Computed values

formula; symmetry; system; functional; nearest-neighbor distance averaged over all atoms [Å]; slab thickness d between the centres of the outermost atoms [Å]; shortest nearest-neighbor distance [Å]
CdCo2Si; P4/mmm, No. 123; (110) slab, film thickness 5.9 Å; DFT-PBE; 2.430; 4.392; 2.256